DFT results

SnS-type Janus monolayer PbGeSe2 having Ge–Se atoms on the top face and Pb–Se atoms on the bottom face, polar initial guess, then relaxed
functional: r²SCAN
remark: not checked against measurements
lattice constant along the armchair axis: 4.564 Å
lattice constant along the zigzag axis: 4.090 Å
thickness between its outer atomic planes: 2.74 Å
polar displacement of the metals along the armchair axis: 0.422 Å
in-plane 2D polarization: 324 pC/m
electrostatic potential step (vacuum above minus below): -1.107 V

Janus monolayer Ge2SSe of SnS type with Ge–S in the top sublayer and Ge–Se in the bottom sublayer, polar initial guess, then relaxed
functional: r2SCAN+rVV10
remark: not checked against measurements; another form is lower than the polar one
lattice constant along the armchair axis: 4.640 Å
lattice constant along the zigzag axis: 3.647 Å
thickness between its outer atomic planes: 2.60 Å
polar displacement of the metals along the armchair axis: 0.647 Å
in-plane 2D polarization: 524 pC/m
electrostatic potential step (vacuum above minus below): -0.005 V